crystal & method & Sb-F bond distance to the departing ligand in the reactant complex [Å] & overall Wiberg-Mayer bond order between the leaving ligand and the rest of the complex & relaxed force constant of the dissociating bond [N/m] & Bader charge of the leaving ligand in the reactant [e] & electronic dissociation energy to unrelaxed fragments [kJ mol⁻¹] \\
\hline
gas-phase reaction SbH2F → SbH2 + F & PBE0-D3(BJ) & 1.921 & 0.62 & 359 & -0.72 & 420 \\